Calculated properties

1. hexagonal La2O3 [P-3m1], +3% biaxial strain in the (0001) plane, other dimensions held: DFT (PBEsol) lowest optical phonon frequency at Γ (imaginary shown as negative) 96.01 cm-1, mean high-frequency relative permittivity 4.837, mean long-wavelength refractive index 2.199, birefringence Δn (ne − no) 0.001; vs lab value: unstrained La2O3 (P-3m1): electronic permittivity 4 (refractive index squared), refractive index 1.89 (at 2000 nm)
2. HfWN2 [P-6m2, #187], shear strain of +6.75% between the [0001] and [11-20] directions: DFT (PBE) electronic density of states near the Fermi level (within about 0.2 eV) 0.167 states/eV per atom, mean carrier speed at the Fermi energy 2.554 10⁵ m/s, elastic strain energy 27.74 meV/atom, shearing stress 11.57 GPa
3. Fe7Co [Immm, #71], under biaxial strain of +0.5% in the (001) plane: MACE-MPA-0 (machine-learned potential) average volume per atom 12 A^3/atom
4. TaSi2CGe2 [P3m1, #156]: RPBE (remark: doubtful: it includes the strain energy of another functional's geometry) E_form 0.4 eV/atom
5. VSnS4 [Cmmm, #65]: DFT (PBE) (remark: doubtful: it includes the strain energy of another functional's geometry) E_form -0.4 eV/atom
6. SrPd2As2 [I4/mmm, #139], at 2 gigapascals: DFT (r2SCAN) electronic density of states near the Fermi level (within about 0.2 eV) 0.368 states/eV per atom
7. ordered Si0.5Ge0.5 [R-3m, #166], same cell size and shape as SiSn: LAK (remark: doubtful) electronic density of states near the Fermi level (within about 0.2 eV) 0.009 states/eV per atom
8. CaCuP [P6_3/mmc, #194], under biaxial strain of -0.5% in the (0001) plane: SevenNet-0 (machine-learned potential) elastic strain energy 0.542 meV/atom, average of the two in-plane principal stresses (tension taken as positive) -0.941 GPa